Computed values

When NiSnAs [Pmn2_1, no. 31] is calculated with r²SCAN, the nearest neighbours (Ni–As) is 2.35 Å and the nearest neighbours (Ni–Sn) is 2.57 Å.
We ran r2SCAN+rVV10 on SbSI [Pnma] and found that its electron mass (along b) is 0.25 m_e, its electron mass (along a) is 0.61 m_e and its electron mass (along c) is 2.2 m_e.
When C14H9BrN4O [C2/m] is calculated with r2SCAN+rVV10 shifted to the HSE06 gap, the onset of direct absorption at 1 per μm is 3.79 eV, the calculated onset above band gap is 0.14 eV, the onset of direct absorption at 10 per μm is 3.83 eV, the direct absorption at 589 nm is 0.00 per μm and the efficiency of an ideal solar cell 0.5 μm thick by direct absorption is 0.4 %.
When TiNbMnCo [F-43m, no. 216] is calculated with r²SCAN, the volume is 14 Å³/atom.
We ran r²SCAN on FeGe [Pnma] and found that its states at the Fermi level is 0.33 per eV per atom.
When wilkmanite (Ni3Se4) is calculated with r2SCAN with spin–orbit coupling, the magnetic anisotropy constant is 0.80 MJ/m³ and the magnetic anisotropy energy is 0.20 meV per magnetic atom.
When BaSeCl [Immm] is calculated with r2SCAN with spin–orbit coupling, the r2SCAN gap with the coupling is 1.43 eV.
When C8H12N2O6 [P2_1/c, no. 14] is calculated with r2SCAN+rVV10, the volume is 8 Å³/atom.
When RbTl2U3Se8 [Cm] is calculated with r2SCAN+rVV10, the electrons per atom (filled shells, U 5f) is 2.8, the band centre from the Fermi level (filled shells, U 5f) is -0.93 eV, the electrons per atom (filled shells, Se 4p) is 4.4 and the band centre from the Fermi level (filled shells, Se 4p) is -2.33 eV.
We ran r2SCAN+U on FrMgNiF6 [Imma, no. 74] and found that its volume is 15 Å³/atom.
When Ta5Nb2Pt [C2/m] is calculated with r²SCAN, the volume is 18 Å³/atom.
We ran r2SCAN+rVV10 on Cs2KTaTe4 [I-42m, no. 121] and found that its field gradient Vzz (Te) is 3.16 ×10²¹ V/m² and its field gradient's asymmetry (Te) is 0.32.
We ran r2SCAN+rVV10 on antifluorite Rb2Te and found that its gap slope with pressure is 120 meV/GPa, its calculated gap slope with log volume is -1.62 eV, its calculated least direct gap slope with log volume is -2.61 eV and its hydrostatic bulk modulus is 13.5 GPa.
We ran r²SCAN on Ba2AgAu6Si [R-3m, no. 166] and found that its permittivity at 633 nm (ε1) is -4.1 and its permittivity at 633 nm (ε2) is 12.
We ran r2SCAN+rVV10 on Tl3Er2YSe6 [C2/m, no. 12] (remark: 4f levels left out) and found that its calculated band gap is 1.4 eV.
We ran r²SCAN on Ag2InTeSe4 [I-4m2, no. 119] and found that its permittivity at 633 nm (ε1) is 4.8 and its permittivity at 633 nm (ε2) is 15.
When Cs2Tl2PtO6 [C2/m] is calculated with r²SCAN, the hole mass (along b) is 1.5 m_e, the hole mass (at 10° from a) is 3.1 m_e and the hole mass (at 10° from the normal to the ab plane) is 9.2 m_e.
We ran r²SCAN on Zr(SeO4)2 [Pnma, no. 62] and found that its mean Bader basin volume (Zr) is 10.1 Å³, its mean Bader basin volume (Se) is 8.0 Å³ and its mean Bader basin volume (O) is 14.8 Å³.
When MgZr(BO3)2 [R-3] is calculated with r²SCAN, the bulk over shear modulus is 1.81, the longitudinal sound speed is 8.13 km/s, the transverse sound speed is 4.59 km/s, the mean sound speed is 5.10 km/s, the Debye temperature is 708 K and the minimum lattice thermal conductivity is 2.1 W/(m K).
When Cs3NaIrO6 [R-3c] is calculated with HSE, the calculated band gap is 1.3 eV.
When CsCd2Zn2As3 [P4mm, no. 99] is calculated with r2SCAN+rVV10, the mean Bader charge (Cs) is 0.77 e, the mean Bader charge (Cd) is 0.47 e, the mean Bader charge (Zn) is 0.58 e and the mean Bader charge (As) is -0.96 e.
We ran r2SCAN+rVV10 on Ca4AuBiO [I4mm, no. 107] and found that its wavelength (dip in reflectance) is 750 nm and its reflectance (dip in reflectance) is 11 %.
When Cs2NpV3F12 [C2/m, no. 12] is calculated with r2SCAN+U, the site moments (Np) is 3.46 μB.
We ran r²SCAN on Ti3TaFe2 [P4/mmm, no. 123] and found that its plasma frequency is 3.98 eV, its rms Fermi velocity is 3.65 ×10⁵ m/s, its resistivity times mean free path is 12.3 ×10⁻¹⁶ Ω m², its lowest plasma frequency is 3.15 eV, its highest plasma frequency is 4.34 eV and its resistivity times mean free path along best axis is 10.6 ×10⁻¹⁶ Ω m².
We ran r²SCAN on Pd2CuAl [P4/mmm, no. 123] (remark: metallic, and in good metals electrons carry most of the heat) and found that its bulk over shear modulus is 2.40, its longitudinal sound speed is 5.44 km/s, its transverse sound speed is 2.81 km/s, its mean sound speed is 3.15 km/s, its Debye temperature is 393 K and its minimum lattice thermal conductivity is 1.1 W/(m K).
We ran r²SCAN on Sc5Rh4Si10 [P4/mbm, no. 127] and found that its bulk modulus is 139 GPa.
We ran r²SCAN on MgGa2O4 [R3m, no. 160] and found that its calculated band gap is 3.3 eV.
When Yb3Ag2 [P4/mbm, no. 127] is calculated with r²SCAN, the electrons per atom (filled shells, Yb 5d) is 1.7, the band centre from the Fermi level (filled shells, Yb 5d) is -2.03 eV, the electrons per atom (filled shells, Yb 4f) is 13.8, the band centre from the Fermi level (filled shells, Yb 4f) is -0.34 eV, the electrons per atom (filled shells, Ag 4d) is 9.7 and the band centre from the Fermi level (filled shells, Ag 4d) is -5.33 eV.
We ran r²SCAN on TiPt6Ga [P4/mmm, no. 123] and found that its calculated band gap with spin-orbit coupling is 0.00 eV.
When V3Cr3Mn2 [Pmmm] is calculated with r²SCAN, the unscreened plasma energy of free electrons is 4.16 eV, the least unscreened plasma energy over polarisations is 3.80 eV, the lowest plasmon is 9.99 eV, the sunlight absorbed by an opaque piece is 45 %, the daylight through a 10 nm film is 18 % and the width of hyperbolic range is 0.00 eV.
When InSiSe3 [P-31m] is calculated with r2SCAN+rVV10, the hole mass (in the ab plane) is 1.6 m_e and the hole mass (along c) is 0.48 m_e.
When Ca3Pd4Bi2As2 [P-3m1, no. 164] is calculated with r²SCAN, the formation energy is -0.8 eV/atom.